Simulation summary

When Ti3Nb2WAl2 in R3m is calculated with r²SCAN, the computed bandgap energy is 0.0 eV.
We ran r²SCAN on CuCoSeCl in I2_12_12_1 and found that its calculated density is 4.75 g/cm3, its energy relative to competing phases is 126 meV per atom and its energy of cohesion is 3.53 eV per atom.
We ran GGA-PBE on GdTiC2 in R-3m and found that its compression modulus is 166 GPa.
We ran r²SCAN on LaAu2InSi in I4mm and found that its volume is 22 Å3/atom.
We ran r²SCAN on Rb2AgF5 in F222 and found that its E_form is -2.1 eV per atom.
When Cu2ZnTcO6 in Cmmm is calculated with r²SCAN, the net magnetization is 0.1 Bohr magnetons per atom.
We ran rev-vdW-DF2 on Tl2IBr in Fm-3m and found that its net magnetization is 0.0 Bohr magnetons per atom.
When FeOsO4 in I4_1md is calculated with r2SCAN+U, the computed minimum vertical gap between the valence and conduction bands is 0.24 eV.
We ran r2SCAN+rVV10, harmonic on RhPdAs in P4/nmm and found that its lowest zone-center optical phonon frequency from r2SCAN (imaginary modes shown as negative) is 56 cm⁻¹, its r2SCAN wavenumber of the highest optical mode at Γ excluding the non-analytical term is 295 cm⁻¹, its min. cell-doubling phonon freq. (r2SCAN, imaginary as negative) is 22 cm⁻¹, its frequency of the most unstable phonon mode from r2SCAN (negative, or 0 if all modes are stable) is 0 cm⁻¹, its maximum phonon frequency (r2SCAN) is 309 cm⁻¹ and its average phonon frequency ⟨ω⟩ calculated with r2SCAN is 156 cm⁻¹.
We ran HSE on Si2As2Te in Imm2 and found that its computed minimum vertical gap between the valence and conduction bands is 0.70 eV.
When KRuF6 in R-3m is calculated with r²SCAN, the computed bandgap energy is 2.0 eV.
We ran r2SCAN+rVV10 on Ba2ScVO6 in Cmc2_1 and found that its net magnetization is 0.0 Bohr magnetons per atom.
We ran GGA-PBE on DyIr2Si in I41/amd (remark: 4f moments left out) and found that its net magnetization is 0.0 Bohr magnetons per atom.
We ran HSE on NaLaMg7As6 in R3 and found that its computed bandgap energy is 1.8 eV.
When BaCd2MnTe4 in P3_121 is calculated with r2SCAN+rVV10, the net magnetization is 0.0 Bohr magnetons per atom.
When Pb2SiO4 (lead orthosilicate) in P2_1 is calculated with GGA-PBE, the calculated density is 5.87 g/cm3, the energy relative to competing phases is 25 meV per atom and the energy of cohesion is 5.12 eV per atom. In the lab, Pb2SiO4 (phase not stated) shows a density of 7.6 g/cm³.
When ScCoP in Pnma is calculated with r²SCAN, the compression modulus is 155 GPa.
We ran r²SCAN on Sr3MnN3 in P6_3/m and found that its calculated density is 4.49 g/cm3, its energy relative to competing phases is -24 meV per atom, its energy of cohesion is 4.16 eV per atom and its density of states at the Fermi energy is 0.47 per eV per atom.
We ran r2SCAN+U+rVV10 on Rb2NaMnF6 in I4/mmm and found that its E_form is -3.0 eV per atom.
We ran GGA-PBE on Er2Yb2Mg3 in I4/mmm and found that its compression modulus is 31 GPa.
We ran r2SCAN+U on Mn2(SO4)3 in P212121 (remark: the magnetic order is undecided) and found that its maximum local magnetic moment is 3.39 μB, its spontaneous magnetization is 0.00 T and its magnetic energy difference ΔE = E_other − E_FM (lowest-energy other order) is 0.0 meV per magnetic atom.
We ran r²SCAN on BaAuPb in P-6m2 and found that its shear modulus of elasticity is 20 GPa and its Young's modulus (Y) is 52 GPa.
We ran rev-vdW-DF2 on Zr2N in P-3m1 (ISPIN = 1) and found that its E_form is -1.3 eV per atom.
When Mg(BF4)2 (magnesium tetrafluoroborate) in P-3m1 is calculated with r2SCAN+rVV10, the E_form is -3.3 eV per atom.
When HoAgSe2 in I4_1md is calculated with HSE (remark: 4f levels left out), the computed bandgap energy is 1.4 eV.
When Cs2Zn3TeS3 in Pna2_1 is calculated with HSEsol, the net magnetization is 0.0 Bohr magnetons per atom.
We ran r²SCAN on K4V2O7 (potassium pyrovanadate) in C2/m and found that its volume is 19 Å3/atom.
We ran r²SCAN on Cr6GaGe in Pm-3 and found that its E_form is 0.0 eV per atom.
When SrCr2As2 in I4/mmm is calculated with r²SCAN, the E_form is -0.7 eV per atom.
We ran LDA against the same mixture on Ni2Ta6C3S6 in P-3m1 (compare: mixture) and found that its formation energy with respect to competing phases (LDA) is -23 meV per atom.
We ran r2SCAN+D4 on cinnabar (mercuric sulfide) and found that its E_form is -0.2 eV per atom. In experiments on it, the formation enthalpy is -58.16 kJ/mol (298 K, red form).
We ran r²SCAN on ThIrAs in P2_13 and found that its volume is 23 Å3/atom.